Calculated properties

Compound & Symmetry & Method & Result \\
\hline
Ba-Au-Bi compound Ba$_{8}$AuBi$_{5}$ & No. 82 & r2SCAN+rVV10 & average Bader volume per Ba atom 31.4 Å^3; average Bader volume per Au atom 47.2 Å^3; average Bader volume per Bi atom 57.3 Å^3 \\
Y$_{3}$Ni$_{7}$B$_{2}$ (yttrium nickel boride) & No. 194 & r²SCAN & average Bader volume per Y atom 14.3 Å^3; average Bader volume per Ni atom 14.0 Å^3; average Bader volume per B atom 8.2 Å^3 \\
Ti-Cu compound Ti$_{2}$Cu$_{3}$ & No. 139 & r²SCAN & average Bader volume per Ti atom 10.8 Å^3; average Bader volume per Cu atom 15.6 Å^3 \\
trigonal bismuth gold telluride (Bi4AuTe7) & P-3m1 & r2SCAN+rVV10 & average Bader volume per Bi atom 27.1 Å^3; average Bader volume per Au atom 23.4 Å^3; average Bader volume per Te atom 37.3 Å^3 \\
TlRuCl$_{6}$ (thallium ruthenium chloride) & No. 15 & r2SCAN+rVV10 & average Bader volume per Tl atom 25.5 Å^3; average Bader volume per Ru atom 11.9 Å^3; average Bader volume per Cl atom 28.1 Å^3 \\
Ba2GaAl4Si3 & P-4m2 & r²SCAN & average Bader volume per Ba atom 25.5 Å^3; average Bader volume per Ga atom 25.9 Å^3; average Bader volume per Al atom 12.3 Å^3; average Bader volume per Si atom 31.8 Å^3 \\
Ba-Au-In compound Ba$_{2}$Au$_{15}$In$_{2}$ & No. 166 & r²SCAN & average Bader volume per Ba atom 24.3 Å^3; average Bader volume per Au atom 20.7 Å^3; average Bader volume per In atom 19.5 Å^3 \\
Sc6PdCu2 & Immm & r²SCAN & average Bader volume per Sc atom 15.3 Å^3; average Bader volume per Pd atom 36.9 Å^3; average Bader volume per Cu atom 24.9 Å^3 \\
Cu$_{3}$WSe$_{4}$ (copper tungsten selenide) & No. 215 & r²SCAN & average Bader volume per Cu atom 14.4 Å^3; average Bader volume per W atom 16.0 Å^3; average Bader volume per Se atom 29.8 Å^3 \\
SrCrMnP$_{2}$ (strontium chromium manganese phosphide) & No. 119 & r²SCAN & average Bader volume per Sr atom 19.0 Å^3; average Bader volume per Cr atom 12.5 Å^3; average Bader volume per Mn atom 12.7 Å^3; average Bader volume per P atom 26.1 Å^3 \\
BaAu6Al & P4/mmm & r²SCAN & average Bader volume per Ba atom 24.9 Å^3; average Bader volume per Au atom 24.0 Å^3; average Bader volume per Al atom 5.7 Å^3 \\
NbNiTe2 & P21/c & r2SCAN+rVV10 & average Bader volume per Ni atom 12.6 Å^3; average Bader volume per Nb atom 14.7 Å^3; average Bader volume per Te atom 31.9 Å^3 \\
Nb-Co compound NbCo & No. 63 & r²SCAN & average Bader volume per Nb atom 14.1 Å^3; average Bader volume per Co atom 14.7 Å^3 \\
Zr-Rh-In compound Zr$_{6}$RhIn & No. 148 & r²SCAN & average Bader volume per Zr atom 19.2 Å^3; average Bader volume per Rh atom 28.6 Å^3; average Bader volume per In atom 28.0 Å^3 \\
Ir-Cu-Zn compound IrCuZn & No. 156 & r²SCAN & average Bader volume per Ir atom 16.3 Å^3; average Bader volume per Cu atom 11.8 Å^3; average Bader volume per Zn atom 11.5 Å^3 \\
Ba4TiIrO8 & Cmmm & r²SCAN & average Bader volume per Ba atom 22.9 Å^3; average Bader volume per Ti atom 7.0 Å^3; average Bader volume per Ir atom 11.8 Å^3; average Bader volume per O atom 13.1 Å^3 \\
HgMgO$_{8}$S$_{2}$ & No. 12 & r²SCAN & average Bader volume per Mg atom 4.7 Å^3; average Bader volume per Hg atom 20.1 Å^3; average Bader volume per S atom 3.5 Å^3; average Bader volume per O atom 15.2 Å^3 \\
K$_{3}$O$_{3}$SV & No. 11 & r²SCAN & average Bader volume per K atom 20.8 Å^3; average Bader volume per V atom 8.1 Å^3; average Bader volume per O atom 19.0 Å^3; average Bader volume per S atom 37.6 Å^3 \\
Ba$_{2}$BrLuS$_{3}$ & No. 129 & r2SCAN+rVV10 & average Bader volume per Ba atom 28.4 Å^3; average Bader volume per Lu atom 13.4 Å^3; average Bader volume per S atom 32.2 Å^3; average Bader volume per Br atom 42.0 Å^3 \\
BaGaF5 & C2/c & r²SCAN & average Bader volume per Ba atom 25.1 Å^3; average Bader volume per Ga atom 6.7 Å^3; average Bader volume per F atom 16.6 Å^3 \\
Pd-Cu-Zn compound Pd$_{4}$Cu$_{4}$Zn & No. 139 & r²SCAN & average Bader volume per Pd atom 15.6 Å^3; average Bader volume per Cu atom 11.4 Å^3; average Bader volume per Zn atom 10.9 Å^3 \\
HgS (mercury sulfide) & No. 31 & r2SCAN+rVV10 & average Bader volume per Hg atom 22.9 Å^3; average Bader volume per S atom 24.6 Å^3 \\
ordered Sr$_{0.5}$Ca$_{0.5}$Pd & No. 38 & r²SCAN & average Bader volume per Sr atom 20.0 Å^3; average Bader volume per Ca atom 15.4 Å^3; average Bader volume per Pd atom 32.7 Å^3 \\
Y$_{2}$NbMnSi$_{2}$ (yttrium niobium manganese silicide) & No. 115 & r²SCAN & average Bader volume per Y atom 17.2 Å^3; average Bader volume per Nb atom 17.1 Å^3; average Bader volume per Mn atom 14.8 Å^3; average Bader volume per Si atom 27.1 Å^3 \\